{"compound": "LaAu4Al3", "space_group": "No. 123", "system": "constrained to the LaAu4Ga3 lattice", "method": "HSE", "speed of sound (shear waves, polycrystal) [km s⁻¹]": 1.734, "Debye temperature (elastic) [K]": 213.2}
{"compound": "SnSiS2Se2", "system": "2D sheet", "method": "HSEsol", "theoretical energy gap [eV]": 1.21}
{"compound": "MgGeSi2N4", "space_group": "I-4", "method": "optB86b-vdW", "mean atomic volume [Å³/atom]": 11.5}
{"compound": "Nb3HfO8", "space_group": "No. 47", "system": "-2% uniaxial deformation along [100]", "method": "PET-OMAD-S (machine-learned potential)", "mean atomic volume [Å³/atom]": 11.8}
{"compound": "Sn2TiS4Se2", "space_group": "No. 12", "method": "r²SCAN+D3(BJ)", "density [g/cc]": 4.588, "mean nearest-neighbour (NN) spacing [Å]": 2.533, "unit cell dimension a [Å]": 13.50, "lattice constant b [Å]": 3.628, "c [Å]": 8.783, "interaxial angle β in the conventional cell [°]": 105.9}
{"compound": "Mo3Ru4Zn", "space_group": "R-3m", "method": "PET-OMat-S (machine-learned potential)", "remark": "without LO-TO splitting", "highest optical phonon frequency at Γ [1/cm]": 240}
{"compound": "IrCuC4", "space_group": "No. 65", "system": "constrained to the IrCuO4 lattice", "method": "N12", "density of states within about 0.2 eV of the Fermi energy [states/eV per atom]": 0.404}
{"compound": "DyPtPb", "space_group": "No. 216", "system": "constrained to the DyAuPb lattice", "method": "MS-B86bl", "magnetic moment [μB/atom]": 1.65}
{"compound": "V4WC4N", "space_group": "R-3m", "system": "on the lattice of Ti4WC4N", "method": "GGA-PBEsol", "theoretical energy gap [eV]": 0.00}
{"compound": "Ba3Mo2O9", "space_group": "R-3m", "method": "vdW-DF-cx", "remark": "without LO-TO splitting", "highest optical phonon frequency at Γ [1/cm]": 827}
{"compound": "PdGeSe4", "space_group": "No. 10", "method": "MS1", "theoretical energy gap [eV]": 0.00}
{"compound": "Zr4MoN3", "space_group": "P63/mmc", "method": "GGA-PBEsol", "theoretical energy gap [eV]": 0.00}